Crystal; Space group; Functional; Reflectance (450 nm) [%]; Reflectance (550 nm) [%]; Reflectance (633 nm) [%]; Reflectance (650 nm) [%]
tetragonal LaNiPdGe2; I-4m2; r²SCAN; 42; 44; 40; 39